Simulation summary

Task: estimate the transition-state theory on optB88-vdW//r²SCAN+rVV10 (no better than guessing on published processes) result for the initial uptake of HfCl4 after the inhibitor CF3COOH (100 Pa; a layer with a one-molecule gap in each cell wherever it stays) on bare W(110) versus amorphous SiO2 with 4.1 OH per nm² (precursor at 10 Pa) (remark: r2SCAN+rVV10 missed its lab check on sticking probabilities; first steps on ideal surfaces, not a film's selectivity; one patch of a glass that a learned potential made; the slab has a lower form; this approach missed its lab check on selectivity; uptake on W(110) is rough).
Answer: log10 of the uptake rate on W(110) over that on SiO2 (150 °C) 0.0